According to DFT-r2SCAN, the H-C pair (H(i)–C(O)) in cubic indium sesquioxide (q = +1) (remark: such values missed their lab check) has an initial-state ΔBE(O 1s) vs. defect-free crystal (single atom at r = 2.0 Å from defect center) of 1.12 eV, an initial-state O 1s core-level binding energy shift relative to pristine bulk for an atom 3.0 Å from the defect center (3rd highest value among 3 inequivalent site types at that distance) of 0.25 eV, an oxygen 1s initial-state chemical shift in binding energy, referenced to the perfect lattice, for the atom with the 2nd highest value among 3 distinct kinds lying 3.0 Å from the centre of the defect of 0.33 eV, an O 1s binding energy shift from the defect-free crystal in the initial-state approximation, for one atom 3.0 Å from the defect centre (highest value of 3 site types at this distance) of 0.71 eV, an initial-state ΔBE(O 1s) vs. defect-free crystal (single atom at r = 3.1 Å from defect center) of 0.67 eV and an initial-state chemical shift of the O 1s binding energy with respect to the defect-free host, averaged over 2 atoms located 3.3 Å from the center of the defect of 0.33 eV.
At the DFT-r2SCAN level, interstitial Ir in monoclinic HfO2 (space group P21/c) (charge +1) (remark: such values missed their lab check) shows an initial-state chemical shift of the O 1s binding energy with respect to the defect-free host, averaged over 4 atoms located 2.1 Å from the center of the defect of 1.12 eV, an initial-state chemical shift of the O 1s binding energy with respect to the defect-free host, averaged over 2 atoms located 2.8 Å from the center of the defect of 0.07 eV, an initial-state chemical shift of the O 1s binding energy with respect to the defect-free host, averaged over 2 atoms located 3.1 Å from the center of the defect of 0.21 eV, an initial-state ΔBE(O 1s) vs. defect-free crystal (single atom at r = 3.4 Å from defect center) of 0.24 eV and an initial-state chemical shift of the O 1s binding energy with respect to the defect-free host, averaged over 2 atoms located 4.2 Å from the center of the defect of 0.40 eV.
According to DFT-r2SCAN, C on O's site next to interstitial H in α-quartz SiO2 (space group P3221) (charge +1) (remark: such values missed their lab check) has an initial-state ΔE_B(O 1s), defective minus perfect crystal, for a single atom 2.7 Å from the defect centre (lower signed value of 2 site types there) of 1.04 eV, an initial-state O 1s core-level binding energy shift relative to the pristine crystal for an atom 2.7 Å from the defect center (higher value of 2 inequivalent site types at that distance) of 1.50 eV, an initial-state ΔE_B(O 1s), defective minus perfect crystal, for a single atom 2.8 Å from the defect centre (lower signed value of 2 site types there) of 0.90 eV, an initial-state O 1s core-level binding energy shift relative to the pristine crystal for an atom 2.8 Å from the defect center (higher value of 2 inequivalent site types at that distance) of 1.43 eV, an initial-state ΔBE(O 1s) vs. defect-free crystal (single atom at r = 2.9 Å from defect center) of 0.90 eV and an initial-state ΔE_B(O 1s) w.r.t. perfect crystal (avg. of 2 atoms at r = 3.0 Å from defect center, lower-valued of 2 site types at this r) of 0.94 eV.
At the DFT-r2SCAN level, Ga on Hf's site next to a vacancy of O in HfZrO4 (space group Pc) (polar orthorhombic phase, Hf and Zr in alternate (001) planes, charge -1, on the O site with 2 Hf at 2.04 to 2.14 Å and 1 Zr at 2.17 Å) (remark: such values missed their lab check) shows an initial-state ΔBE(O 1s) vs. defect-free crystal (single atom at r = 2.4 Å from defect center) of -0.31 eV, an initial-state ΔBE(O 1s) vs. defect-free crystal (single atom at r = 2.5 Å from defect center) of -0.10 eV, an initial-state O 1s core-level binding energy shift relative to pristine bulk for an atom 2.7 Å from the defect center (3rd highest value among 3 inequivalent site types at that distance) of -0.53 eV, an oxygen 1s initial-state chemical shift in binding energy, referenced to the perfect lattice, for the atom with the 2nd highest value among 3 distinct kinds lying 2.7 Å from the centre of the defect of -0.26 eV, an O 1s binding energy shift from the defect-free crystal in the initial-state approximation, for one atom 2.7 Å from the defect centre (highest value of 3 site types at this distance) of 0.04 eV and an initial-state ΔBE(O 1s) vs. defect-free crystal (single atom at r = 2.9 Å from defect center) of 0.05 eV.
According to DFT-r2SCAN, the H-Zn pair (H(i)–Zn(Ga)) in β-gallia (q = 0, 4-fold coordinated Ga site, host Ga–O bond lengths 1.84–1.87 Å) (remark: such values missed their lab check) has an initial-state ΔBE(O 1s) vs. defect-free crystal (single atom at r = 3.6 Å from defect center) of 0.06 eV.
At the DFT-r2SCAN level, interstitial H next to interstitial O in cubic Y2O3 (space group Ia-3) (charge +1) (remark: such values missed their lab check) shows an initial-state ΔBE(O 1s) vs. defect-free crystal (single atom at r = 4.0 Å from defect center) of 0.49 eV, an initial-state ΔBE(O 1s) vs. defect-free crystal (single atom at r = 4.2 Å from defect center) of 0.17 eV, an initial-state ΔBE(O 1s) vs. defect-free crystal (single atom at r = 4.3 Å from defect center) of 0.05 eV, an initial-state ΔBE(O 1s) vs. defect-free crystal (single atom at r = 4.5 Å from defect center) of 0.29 eV, an initial-state ΔE_B(O 1s), defective minus perfect crystal, for a single atom 4.6 Å from the defect centre (lower signed value of 2 site types there) of 0.31 eV and an initial-state O 1s core-level binding energy shift relative to the pristine crystal for an atom 4.6 Å from the defect center (higher value of 2 inequivalent site types at that distance) of 0.47 eV.
According to DFT-r2SCAN, the vacancy-Al pair (V(In)–Al(Zn)) in indium gallium zinc oxide (InGaZnO4) (space group P2/m, no. 10) (ordered Ga/Zn rows, defect charge -2, site: In, nearest neighbors: 6 × O at 2.15–2.21 Å) (remark: such values missed their lab check) has an initial-state ΔBE(O 1s) vs. defect-free crystal (single atom at r = 1.2 Å from defect center) of -1.46 eV, an initial-state ΔBE(O 1s) vs. defect-free crystal (single atom at r = 1.9 Å from defect center) of -0.27 eV, an initial-state chemical shift of the O 1s binding energy with respect to the defect-free host, averaged over 2 atoms located 2.8 Å from the center of the defect of -1.44 eV, an initial-state chemical shift of the O 1s binding energy with respect to the defect-free host, averaged over 2 atoms located 3.1 Å from the center of the defect of -0.23 eV, an initial-state ΔBE(O 1s) vs. defect-free crystal (single atom at r = 3.2 Å from defect center) of -1.44 eV and an initial-state ΔBE(O 1s) vs. defect-free crystal (single atom at r = 3.3 Å from defect center) of -1.42 eV.
At the DFT-r2SCAN level, Si-site P (P(Si)) in zirconium(IV) silicate (ZrSiO4) (space group I4_1/amd, no. 141) (q = +1) (remark: such values missed their lab check) shows an initial-state chemical shift of the O 1s binding energy with respect to the defect-free host, averaged over 4 atoms located 1.5 Å from the center of the defect of 1.17 eV, an initial-state chemical shift of the O 1s binding energy with respect to the defect-free host, averaged over 4 atoms located 3.3 Å from the center of the defect of 0.29 eV and an initial-state chemical shift of the O 1s binding energy with respect to the defect-free host, averaged over 5 atoms located 3.6 Å from the center of the defect of 0.26 eV.
According to DFT-r2SCAN, the H-C pair (H(i)–C(N)) in disilicon dinitride oxide (Si2N2O) (space group Cmc2_1, no. 36) (q = 0) (remark: such values missed their lab check) has an initial-state ΔBE(O 1s) vs. defect-free crystal (single atom at r = 2.6 Å from defect center) of -0.02 eV, an initial-state ΔBE(O 1s) vs. defect-free crystal (single atom at r = 2.7 Å from defect center) of -0.05 eV, an initial-state chemical shift of the N 1s binding energy with respect to the defect-free host, averaged over 2 atoms located 2.8 Å from the center of the defect of -0.04 eV, an initial-state ΔBE(N 1s) vs. defect-free crystal (single atom at r = 2.9 Å from defect center) of -0.11 eV, an initial-state ΔBE(O 1s) vs. defect-free crystal (single atom at r = 3.0 Å from defect center) of 0.05 eV and an initial-state ΔE_B(N 1s), defective minus perfect crystal, for a single atom 3.1 Å from the defect centre (lower signed value of 2 site types there) of -0.03 eV.
According to DFT-r2SCAN, N in an interstitial position (N(i)) in monoclinic zirconium oxide (q = +1) (remark: such values missed their lab check) has an initial-state ΔE_B(O 1s), defective minus perfect crystal, for a single atom 3.2 Å from the defect centre (lower signed value of 2 site types there) of 0.12 eV, an average initial-state O 1s core-level shift (CLS, binding-energy scale) from pristine bulk for 2 atoms in the shell 3.2 Å from the defect center, higher in value of the shell's 2 environments of 0.22 eV, an initial-state ΔBE(O 1s) vs. defect-free crystal (single atom at r = 3.9 Å from defect center) of 0.32 eV and an initial-state ΔBE(O 1s) vs. defect-free crystal (single atom at r = 4.8 Å from defect center) of 0.33 eV.
At the DFT-r2SCAN level, Zn-site Al (Al(Zn)) in zinc monoxide (ZnO) (q = +1) (remark: such values missed their lab check) shows an initial-state chemical shift of the O 1s binding energy with respect to the defect-free host, averaged over 4 atoms located 1.8 Å from the center of the defect of 0.76 eV and an initial-state ΔBE(O 1s) vs. defect-free crystal (single atom at r = 3.2 Å from defect center) of 0.40 eV.
According to DFT-r2SCAN, an O monovacancy (V(O)) in anatase (titanium(IV) oxide) (q = +2) (remark: such values missed their lab check) has an initial-state ΔBE(O 1s) vs. defect-free crystal (single atom at r = 0.0 Å from defect center) of 0.29 eV, an initial-state chemical shift of the O 1s binding energy with respect to the defect-free host, averaged over 4 atoms located 2.7 Å from the center of the defect of 0.11 eV, an initial-state chemical shift of the O 1s binding energy with respect to the defect-free host, averaged over 2 atoms located 2.9 Å from the center of the defect of 0.60 eV, an initial-state chemical shift of the O 1s binding energy with respect to the defect-free host, averaged over 4 atoms located 3.7 Å from the center of the defect of 0.20 eV, an initial-state ΔBE(O 1s) vs. defect-free crystal (single atom at r = 4.3 Å from defect center) of 0.17 eV and an initial-state chemical shift of the O 1s binding energy with respect to the defect-free host, averaged over 2 atoms located 4.9 Å from the center of the defect of 0.57 eV.
At the DFT-r2SCAN level, N on O's site next to a vacancy of O in cubic Sc2O3 (space group Ia-3) (charge +1) (remark: such values missed their lab check) shows an initial-state ΔBE(O 1s) vs. defect-free crystal (single atom at r = 3.0 Å from defect center) of 0.47 eV, an initial-state ΔBE(O 1s) vs. defect-free crystal (single atom at r = 3.1 Å from defect center) of 0.51 eV, an initial-state ΔE_B(O 1s), defective minus perfect crystal, for a single atom 3.4 Å from the defect centre (lower signed value of 2 site types there) of 0.10 eV, an initial-state O 1s core-level binding energy shift relative to the pristine crystal for an atom 3.4 Å from the defect center (higher value of 2 inequivalent site types at that distance) of 0.34 eV, an initial-state ΔBE(O 1s) vs. defect-free crystal (single atom at r = 3.7 Å from defect center) of 0.54 eV and an initial-state ΔBE(O 1s) vs. defect-free crystal (single atom at r = 3.8 Å from defect center) of 0.44 eV.
According to DFT-r2SCAN, O-site C (C(O)) in rutile tin(IV) oxide (space group P4_2/mnm, no. 136) (q = +2) (remark: such values missed their lab check) has an initial-state ΔBE(O 1s) vs. defect-free crystal (single atom at r = 3.6 Å from defect center) of 0.64 eV, an initial-state ΔBE(O 1s) vs. defect-free crystal (single atom at r = 3.7 Å from defect center) of 0.69 eV, an initial-state ΔBE(O 1s) vs. defect-free crystal (single atom at r = 3.8 Å from defect center) of 0.78 eV, an initial-state ΔE_B(O 1s), defective minus perfect crystal, for a single atom 4.0 Å from the defect centre (lower signed value of 2 site types there) of 0.66 eV, an initial-state O 1s core-level binding energy shift relative to the pristine crystal for an atom 4.0 Å from the defect center (higher value of 2 inequivalent site types at that distance) of 1.00 eV and an initial-state ΔBE(O 1s) vs. defect-free crystal (single atom at r = 5.3 Å from defect center) of 0.86 eV.
At the DFT-r2SCAN level, interstitial H in MgO (space group Fm-3m) (charge +1) (remark: such values missed their lab check) shows an initial-state ΔBE(O 1s) vs. defect-free crystal (single atom at r = 1.0 Å from defect center) of 2.94 eV, an initial-state chemical shift of the O 1s binding energy with respect to the defect-free host, averaged over 3 atoms located 2.2 Å from the center of the defect of 0.60 eV and an initial-state chemical shift of the O 1s binding energy with respect to the defect-free host, averaged over 4 atoms located 3.1 Å from the center of the defect of 0.47 eV.
At the DFT-r2SCAN level, Al-site Si (Si(Al)) in alpha-aluminium oxide (q = -1) (remark: such values missed their lab check) shows an initial-state chemical shift of the O 1s binding energy with respect to the defect-free host, averaged over 3 atoms located 1.7 Å from the center of the defect of 0.57 eV, an initial-state chemical shift of the O 1s binding energy with respect to the defect-free host, averaged over 3 atoms located 2.6 Å from the center of the defect of -1.53 eV, an initial-state chemical shift of the O 1s binding energy with respect to the defect-free host, averaged over 3 atoms located 3.1 Å from the center of the defect of -0.59 eV and an initial-state ΔBE(O 1s) vs. defect-free crystal (single atom at r = 4.5 Å from defect center) of -0.69 eV.